{"compound": "hexagonal gallium nitride", "system": "Ca_Ga-Li_Ga associate, charge -2, spin 1/2, about Cs symmetry, nucleus: Ga with 4 N at 1.94 to 1.96 Å, 3.35 Å from the atom with the most spin", "method": "DFT-HSE06", "remark": "the isotropic part lacks core polarization", "isotropic hyperfine parameter a(⁶⁹Ga) [MHz]": -6.04, "anisotropic part (A∥ − a_iso)/2 of the ⁶⁹Ga hyperfine interaction [MHz]": 0.48}